Simulation summary

At the HSE06 level, C on O's site next to Si on Hf's site in HfO2 in Pca21 (charge +1, spin 1/2, on the O site with 4 Hf at a mean 2.18 Å, about C1 symmetry, nucleus: Hf with 6 O at 1.99 to 2.28 Å and 1 C at 2.35 Å, 2.35 Å from the atom with the most spin) (remark: the electron may be partly the host's own; the isotropic part lacks core polarization) shows a principal ¹⁷⁷Hf hyperfine value (smallest in size) of -8.71 MHz, a principal ¹⁷⁷Hf hyperfine value (middle in size) of -9.33 MHz and a principal ¹⁷⁷Hf hyperfine value (largest in size) of -11.3 MHz.